Calculated properties

PET-OMat-S (machine-learned potential) predicts that MnCo$_{4}$Ga$_{3}$ [P4/mmm, No. 123] has an elastic constant C44 of 108.2 GPa, a Poisson's ratio (Hill average) of 0.312, a longitudinal speed of sound in a polycrystal of 5.576 km/s, a transverse speed of sound in a polycrystal of 2.917 km/s and an elastic Debye temperature of 425.9 K. GGA-PBEsol gives W$_{3}$Pb [Pm-3n, No. 223] (biaxially strained by +1.5% in the (111) plane) a reflectance at 589 nm of 57.06 %, a refractive index at 589 nm of 4.731, a refractive index at 193 nm of 2.159 and an extinction coefficient at 193 nm of 2.553.